gas-phase dissociative ionization e⁻ + GeMe3(OiPr) → GeMe2(OiPr)⁺ + CH3 + 2 e⁻ | PBE0-D3(BJ)//ωB97X-D3(BJ) (remark: not checked against measurements) | thermochemical threshold at 0 K 9.47 eV
amorphous InGaZnO$_4$ quenched at 3 K/ps, O atom (of a hydroxyl; neighbours In at 2.22 Å (which has 6 O), In at 2.25 Å (6 O), Zn at 2.32 Å (5 O); H at 0.976 Å; 0.98 Å from the defect) at interstitial H (charge +1; as a hydroxyl; nearest metals Zn at 2.3 Å, In at 2.7 Å, In at 2.7 Å, In at 2.8 Å and Zn at 3.0 Å) | r²SCAN ΔSCF (remark: a learned potential made the glass; without the cell's charged background, about 0.2 eV higher per unit of positive charge) | core-electron binding energy shift ΔCEBE of O 1s from the O mean in the defect-free film 1.02 eV
reaction Mo(CH2CHCH2)Cp(CO)2* → Mo(cyclo[CCHCHCHCH])(CH2CHCH2)(CO)2* + H* on Mo(110) precovered with 11.4 H per nm², A = 1.75 nm² | harmonic transition-state theory on r²SCAN+rVV10//rev-vdW-DF2 (remark: the same calculation in rev-vdW-DF2 missed its lab check on clean surfaces' barriers; an adsorbed state may be short-lived; may be too fast, as any rise to the separated fragments isn't counted) | decadic logarithm of the forward rate coefficient in s⁻¹ at 200 °C -6.5 | decadic logarithm of the forward rate coefficient in s⁻¹ at 300 °C -3.1 | decadic logarithm of the forward rate coefficient in s⁻¹ at 400 °C -0.8
α-quartz SiO$_2$ [P3$_2$21], Au incorporated on the Si sublattice (Au$_{\mathrm{Si}}$), total magnetization (μB): 1 for q = -2, 0 for q = -3, metastable minimum for q = -2 | r²SCAN (remark: an unsure charge correction; such values missed their lab check) | reorganisation energy λ for q = -2, starting at the q = -3 equilibrium geometry 1.23 eV | Huang–Rhys factor in charge state -2, starting from the geometry of charge state -3 65 | ħΩ (charge -2, -2/-3 configuration coordinate) 14 meV | reorganisation energy λ for q = -3, starting at the q = -2 equilibrium geometry 1.36 eV | Huang–Rhys factor in charge state -3, starting from the geometry of charge state -2 64 | ħΩ (charge -3, -2/-3 configuration coordinate) 17 meV
the reaction RuO4(g) + 8 HCOOH(g) → Ru(s) + 8 CO2(g) + 4 H2(g) + 4 H2O(g) | r²SCAN+rVV10//rev-vdW-DF2 (remark: this method missed its lab check, putting depositions too far uphill) | ΔE$_{rxn}$ (electronic) -6.62 eV | ΔG at 200 °C with each gas at 1 bar -11.36 eV | ΔG at 300 °C with each gas at 1 bar -12.18 eV | ΔG at 400 °C with each gas at 1 bar -13.02 eV
neutral B–O bond hydrolysis in B(OH)$_2$–OB(OH)$_2$ (B$_2$O$_3$ cluster model) in water, associative pathway in pure water, 3 extra explicit H2O | DLPNO-CCSD(T)/CBS//B3LYP-D4 plus ωB97M-V/SMD solvation (remark: this method missed its lab check) | ΔG‡ at 25 °C (maximum rise in G from the reactants or any prior minimum) 54.6 kJ mol⁻¹ | log10(k$_{Eyring}$/s⁻¹) per bond at 25 °C in pure water 3.2
HfO$_2$ in space group Pca2₁ (No. 29), +1% biaxial strain in the (101) plane of the film | LDA (remark: not checked against measurements) | calculated energy gap 4.3 eV
amorphous Al2O3 between W(110) electrodes with 6.2 more O per nm², Al atom (bonded to 3 O at 1.79 to 1.93 Å and 2 W at 2.62 to 2.73 Å; 2.1 Å into the amorphous Al2O3 from the electrode's outer plane) in a stack | r²SCAN ΔSCF (remark: atoms' shifts narrowly missed their lab check; one small model of the interface; the stack has a lower, rebuilt form; the shift's zero is unsure by a few tenths of an eV; the frozen core made Al's shifts 12% off in test molecules) | ΔE$_B$(Al 2p) relative to the a-Al$_2$O$_3$ average taken 3–5.5 Å from the metal electrode -1.62 eV
gas-phase dissociative ionization e⁻ + InMeF → InMe⁺ + F + 2 e⁻ | r²SCAN-D4//ωB97X-D3(BJ) (remark: not checked against measurements) | thermochemical threshold at 0 K 11.13 eV
Si–N bond cleavage in SiH$_2$(NH$_2$)–NHSiH$_3$ (cluster model of H-rich nitride or polysilazane) by H$_3$PO$_4$ in aqueous solution, extra explicit waters: 3, etchant: 1 M, mechanism: associative | ωB97M-V/SMD//B3LYP-D4 (remark: this method missed its lab check; probably overstates the barrier, as another protonated group would leave first; ωB97M-V's Si-N barriers are far below those from measured etch rates) | ΔG‡ at 25 °C (maximum rise in G from the reactants or any prior minimum) 36.9 kJ mol⁻¹ | lg(k/s⁻¹) per bond from Eyring theory at 25 °C and c(etchant) = 1 mol/L 6.3
one V atom on a substrate-free 1T-SnS$_2$ single layer with an isolated S vacancy in the upper atomic plane of S | r²SCAN+rVV10 (remark: not checked against measurements; a trap on the path costs more to leave; from below, a trap on the path costs more to leave; assumes that the spin changes freely) | top-to-bottom penetration barrier (E$_b$) from the as-landed adsorbed state 0.79 eV | E$_a$ for penetration of the sheet from below, from the landing site 1.34 eV
fcc-Cu(111)/C49-HfSi$_2$(001) interface, bottom-up sequence, lattice matching 19:4 (surface cells), largest strain 1.9%, in-plane rotation of close-packed rows 1° per successive crystal | r²SCAN + Landauer transport (remark: this method missed its lab check on sharp joins of pure metals; an idealized interface; may not be converged) | specific resistance 5.27 fΩ m² | mean electron reflectivity seen from the lower Cu 87.2 % | averaged electron reflection probability from the overlying HfSi$_2$ side 64.0 % | G/A (Landauer) 0.1435 ×10¹⁵ S/m²
gaseous WEtF5 | PBE0-D3(BJ) | coordination bond length W-C, central atom to ligand 2.104 Å | shortest W–F bond distance between the central atom and a ligand 1.842 Å | longest W-F bond length, centre to ligand 1.856 Å | partial charge on the central W from IAO population analysis 2.32 e | net Bader charge on the W center 3.24 e
HfZrO4 [Pc], Fe on Hf's site, polar orthorhombic phase, Hf and Zr in alternate (001) planes, charge 0, spin 3, about C1 symmetry, nucleus: Fe with 6 O at 2.03 to 2.09 Å, part of the defect and with the most spin | HSE06 (remark: transition-metal guests' couplings missed their lab check; a lower, rearranged state exists; the orbital term is left out, and may be large) | isotropic component of the ⁵⁷Fe A tensor -18.2 MHz | ⁵⁷Fe dipolar hyperfine parameter A$_{dip}$ (A∥ = A$_{iso}$ + 2A_dip) 0.07 MHz
amorphous multicomponent oxide with In, Ga and Zn cations in a mole ratio of 1:1:2, O atom (bonded to 1 In, 1 Ga and 2 Zn at 1.95 to 2.16 Å), sample 2, generated by quenching, no defect introduced | r²SCAN (remark: such values missed their lab check; a learned potential made the glass) | C_Q (e²qQ/h) of ¹⁷O -2.31 MHz | asymmetry parameter of the nuclear quadrupole interaction 0.30
amorphous Ga-Zn oxide (Ga:Zn = 1:2), Zn atom (bonded to 5 O; 3.68 Å from the defect) at interstitial H (charge +1; as a hydroxyl; nearest metals Ga at 2.4 Å, Zn at 2.5 Å, Zn at 2.5 Å, Zn at 2.6 Å and Zn at 2.8 Å) | r²SCAN (remark: such values missed their lab check; a learned potential made the glass; includes a lasting rearrangement of the glass) | ⁶⁷Zn quadrupolar coupling constant C_Q -19.1 MHz | asymmetry parameter of the nuclear quadrupole interaction 0.41
otherwise hydrogen-saturated 2×1 silicon (001) surface, band of the Ge-Si stretch of SiH3 bonded to Ge (2 modes per cell) at the reacting site after the step Si2H6(g) → SiH3* + SiH3* (at the two atoms of one dimer (bare Ge and bare Ge)), simulation cell of 2.4 nm² | PBEsol (remark: the product may have lower forms) | ⟨d⟩ of the stretching bonds 2.375 Å
α-Al$_2$O$_3$, As incorporated on the Al sublattice (As$_{\mathrm{Al}}$), 1×10²⁰ cm⁻³ of defects in the +2 charge state, neglecting phonon-carrier scattering | HSE06 (partly with r²SCAN force constants) + T-matrix and Boltzmann transport (remark: the same calculation in r2SCAN missed its lab check on dopants that give free carriers; the defect's scattering is probably a little low) | mean phonon relaxation rate due to defect scattering at 2 THz 0.38 ns⁻¹ | mean phonon relaxation rate due to defect scattering at 3 THz 2.4 ns⁻¹ | mean phonon relaxation rate due to defect scattering at 4 THz 11 ns⁻¹ | mean phonon relaxation rate due to defect scattering at 6 THz 150 ns⁻¹ | mean phonon relaxation rate due to defect scattering at 8 THz 120 ns⁻¹ | mean phonon relaxation rate due to defect scattering at 12 THz 130 ns⁻¹
wurtzite polymorph of AlN with P substituting for 4.17 of every 100 anions, single-domain configuration, supercell of Al$_{48}$P$_2$N$_{46}$, σ$_{ij}$ = 0 for all components | r²SCAN (remark: not checked against measurements) | piezoelectric tensor element e33 1.47 C m⁻² | piezoelectric tensor element e31 -0.52 C m⁻² | piezoelectric tensor element e15 -0.28 C m⁻² | effective e$_{31}$ of a clamped film -0.92 C m⁻²
hexafluoroacetylacetone (enol) adsorbed on Co(0001), with a full layer of H in fcc hollows, non-dissociative adsorption, θ = 1.19 nm⁻² | r²SCAN+rVV10 | d$_{min}$(F_ads···Co_surf), nonbonded 3.36 Å
titanium mononitride [Fm-3m, No. 225], gold-for-nitrogen substitution, Δμi ≤ 0 and vacancy E_f ≥ 0 as the only bounds on the rich limits, no limits from other compounds | RPBE on r²SCAN geometries (remark: not checked against measurements) | heat of solution of bulk gold at the Ti-rich limit 5.24 eV | heat of solution of bulk gold at the N-rich limit 7.01 eV
loss of CHCl from C$_2$HCl$_3$ to give CCl$_2$ in the gas phase, parent molecule: trichloroethylene | r²SCAN-D4//ωB97X-D3(BJ) (remark: not checked against measurements; a ground state's spin is unsure) | 0 K bond dissociation energy 5.69 eV
P21/c monoclinic phase of HfO$_2$ with Mg dopants at 3.12% of cation sites and charge-neutralizing O vacancies at 1.56% of sites, unstressed, disorder represented by a single Hf$_{31}$MgO$_{63}$ quasirandom cell | HSE06 on r²SCAN+rVV10 geometries (remark: not checked against measurements) | HOMO offset relative to the polar orthorhombic Pca2_1 phase, with levels aligned at the anions 0.03 eV | conduction-band-minimum shift from the polar Pca21 phase's value, anion-aligned 0.26 eV
single gas-phase pair of neutral Ar and Sb atoms, lowest-energy electronic solution found, interaction potential in units of the bare nucleus–nucleus Coulomb energy | scalar-relativistic r²SCAN (remark: not checked against measurements) | screening function Φ(R = 3.25 Å) 3.73e-05 | screening function Φ(R = 3.5 Å) 1.62e-05 | screening function Φ(R = 3.75 Å) 5.73e-06
clean W(110) surface, reaction Hf(NMe2)4 → C8H23HfN4* + H* (by C-H scission; Hf(NMe2)4 = tetrakis(dimethylamido)hafnium) at a full inhibitor layer of methoxytrimethylsilane (bound by SiMe3(OMe) → SiC4H11O* + ½ H2; 2.7 per nm²), supercell area of 1.48 nm² | r²SCAN+rVV10 (remark: not checked against measurements; an unconfirmed saddle) | transition-state energy relative to the separated reactants 0.52 eV | activation energy from the adsorbed state 1.19 eV | shift of the transition-state energy by the inhibitor, inhibited less uninhibited surface, each at its best site 4.14 eV
single gas-phase pair of neutral Si and Cs atoms, energetically lowest electronic state obtained | scalar-relativistic r²SCAN | E(next) − E(lowest) for the electron configurations found at R = 2.6 Å 0.60 eV
C [Fd-3m], Ge on C's site next to interstitial H, charge +1, atom: Ge with 4 C at 1.77 to 1.79 Å, part of the defect | HSE06 ΔSCF on r²SCAN geometries (remark: such values missed their lab check) | Ge 2p core-level shift with respect to Ge_C in the 0 charge state 0.95 eV
Σ3 (112)[1-10] symmetric tilt grain boundary in fluorite CoSi2 | LAK + Landauer transport (remark: the same calculation in r2SCAN missed its lab check on pure metals' clean boundaries) | specific resistance 1.83 fΩ m² | mean reflection coefficient for electrons 59.6 % | G/A (Landauer) 0.3259 ×10¹⁵ S/m²
Al$_3$YN$_4$ [Cm], Ti incorporated on the Y sublattice (Ti$_{\mathrm{Y}}$), alloy with ordered site occupancies | r²SCAN with HSE06 band edges (remark: a further charge may be stable; this method missed its lab check) | q$_{max}$ (stable charge states) 1 e | lowest stable defect charge state 0.00 e
single gas-phase pair of neutral C and Mo atoms, lowest state found, a positive value means Mo is the positive end of the dipole | scalar-relativistic r²SCAN | μ(R = 0.4 Å) 0.59 D | μ(R = 0.45 Å) 0.93 D | μ(R = 0.5 Å) 1.24 D | μ(R = 0.6 Å) 1.81 D | μ(R = 0.7 Å) -0.85 D | μ(R = 0.8 Å) 1.79 D
initially clean Al(110) after adsorption of 1.1 S atoms per nm², cell area 0.90 nm² | RPBE//r²SCAN+rVV10 (remark: r2SCAN+rVV10 missed its lab check on level shifts) | work function Φ 4.37 eV | shift in work function (ΔΦ) caused by the surface modification 0.34 eV
TiSi$_2$ [Fddd], Si vacancy (V$_{\mathrm{Si}}$), a shortest, b intermediate, c longest | RPBE (remark: the same calculation in r2SCAN missed its lab check on diffusion in compounds) | migration barrier along the a axis 0.42 eV | diffusion activation energy Q along the a axis, defect formation plus migration, stoichiometric composition at 300 °C 2.76 eV | migration barrier along b 0.42 eV | activation energy for diffusion along b (formation + migration), stoichiometric crystal at 300 °C 2.76 eV | migration barrier along c 0.67 eV | Q∥c (formation plus migration), stoichiometric crystal at 300 °C 3.00 eV